Computed values

Calculations on a (001)-oriented Co$_2$Sc$_5$ surface in C2/c (12.6 Å slab) with DFT-r2SCAN yield a WF of 3.36 eV.
Calculations on a (110)-oriented CTiZr surface in C2/m (12.2 Å slab) with DFT-PBEsol yield a WF of 3.10 eV.
Calculations on the (10-10) surface of NiSn3 in P63/m (12.2 Å film) with DFT-PBEsol yield a WF of 4.24 eV.
With DFT-r2SCAN, we obtain for the (100) surface of YAu2Al2 in I4/mmm (4.1 Å film) a WF of 4.52 eV.
With DFT-r2SCAN, we obtain for a (100)-oriented Hf$_5$In$_2$Nb surface in I4/mmm (4.3 Å slab) a WF of 4.05 eV.
With HSE12s, we obtain for a (100)-oriented Cu$_5$Ge surface in C2/m (11.4 Å slab) a WF of 3.94 eV.
Calculations on a (010)-oriented Sc$_6$SeTe$_2$ surface in C2/m (5.7 Å slab) with DFT-PBEsol yield a WF of 3.24 eV.
With DFT-r2SCAN, we obtain for a (101)-oriented InRu$_4$Sc$_5$ surface in P4/mmm (9.4 Å slab) a WF of 3.60 eV.
Calculations on the (100) surface of SrIr2In2 in I4/mmm (6.7 Å film) with DFT-r2SCAN yield a WF of 4.09 eV.
With r²SCAN+D3(BJ), we obtain for a (11$\bar{2}$0)-oriented C$_2$N$_2$NbZr$_3$ surface in P$\bar{6}$m2 (7.9 Å slab) a WF of 3.66 eV.
With DFT-PBEsol, we obtain for a (100)-oriented Ag$_3$GaMgZn surface in P2$_1$/m (22.2 Å slab) a WF of 4.16 eV.
Calculations on a (010)-oriented Mg$_2$NiRhSb$_2$ surface in Ibam (18.6 Å slab) with DFT-PBEsol yield a WF of 3.82 eV.
With optB86b-vdW, we obtain for a free-standing 2D crystal of HfNbS$_6$Zr in P312 (1 monolayer) a WF of 5.54 eV.
With vdW-DF3-opt1, we obtain for a (001)-oriented CNNbTi surface in C2/m (15.5 Å slab) a WF of 3.45 eV.
With rVV10, we obtain for a free-standing 2D crystal of ScTe$_3$ in Cmcm (1 monolayer) a WF of 4.84 eV.
Calculations on a (110)-oriented MnRhTe surface in F$\bar{4}$3m (8.6 Å slab) with WC yield a WF of 4.22 eV.
Calculations on a (001)-oriented Nb$_2$Sn$_3$ surface in Cmce (14.2 Å slab) with DFT-HSE06 yield a WF of 4.28 eV.
With r²SCAN+rVV10, we obtain for a (110)-oriented FeInRh$_2$ surface in Fm$\bar{3}$m (8.7 Å slab) a WF of 4.63 eV.
Calculations on a (110)-oriented MoSi$_4$Ti surface in C2/m (10.1 Å slab) with DFT-HSE06 yield a WF of 4.02 eV.
Calculations on a (001)-oriented GaGe$_2$Ir surface in Cmcm (11.7 Å slab) with OFR2 yield a WF of 4.43 eV.
Calculations on a film with its surfaces parallel to the (110) planes of Au$_2$Y$_3$Zn (~13 Å thick, outermost Au replaced by Ag) with DFT-r2SCAN yield a WF of 3.48 eV.
Calculations on a (100)-oriented B$_3$Hf$_2$ surface in Cmcm (3.4 Å slab) with HSEsol yield a WF of 4.17 eV.
With r²SCAN+rVV10, we obtain for a (110)-oriented FeHfMgSc surface in P4mm (10.8 Å slab) a WF of 3.83 eV.
Calculations on a (110)-oriented Ca$_5$Pd$_4$Rh surface in P4/mmm (7.4 Å slab) with DFT-PBEsol yield a WF of 3.41 eV.